Calculated properties

Q: What does r²SCAN give for monoclinic FeNiP4 [P2/m] (remark: metallic, and in good metals electrons carry most of the heat)?
A: The bulk over shear modulus is 1.31, the longitudinal sound speed is 8.09 km/s, the transverse sound speed is 4.98 km/s, the mean sound speed is 5.49 km/s, the Debye temperature is 691 K and the minimum lattice thermal conductivity is 1.8 W/(m K).

Q: What does r²SCAN+rVV10 give for orthorhombic BaZrSe3 [Pnma]?
A: The bulk over shear modulus is 1.76, the longitudinal sound speed is 3.95 km/s, the transverse sound speed is 2.25 km/s, the mean sound speed is 2.50 km/s, the Debye temperature is 247 K and the minimum lattice thermal conductivity is 0.52 W/(m K).

Q: What does r²SCAN give for rhombohedral Y2Zn16Ga [R3m] (remark: metallic, and in good metals electrons carry most of the heat)?
A: The bulk over shear modulus is 1.47, the longitudinal sound speed is 4.98 km/s, the transverse sound speed is 2.97 km/s, the mean sound speed is 3.29 km/s, the Debye temperature is 393 K and the minimum lattice thermal conductivity is 0.98 W/(m K).

Task: estimate the r²SCAN result for Ti3WGa2 [P4/mmm] (remark: metallic, and in good metals electrons carry most of the heat).
Answer: bulk over shear modulus 2.37, longitudinal sound speed 5.30 km/s, transverse sound speed 2.76 km/s, mean sound speed 3.08 km/s, Debye temperature 366 K and minimum lattice thermal conductivity 0.96 W/(m K)